The reaction Ru(CO)3(tmm·H)* + H2 → RuH(CO)3* + tmm·H2 on hydroxylated monoclinic ZrO2(-111), with 4.5 bridging OH per nm², carrying the product of O-H* + Ru(tmm)(CO)3 → O-Ru(CO)3(tmm·H)* (A = 1.33 nm², P = 10 Pa) was studied in transition-state theory on rev-vdW-DF2//r2SCAN+rVV10 (remark: not checked against measurements; with estimated vibrations), where its log10 of the rate constant of the reaction from the adsorbed state in s⁻¹ (250 °C) equals 0.1.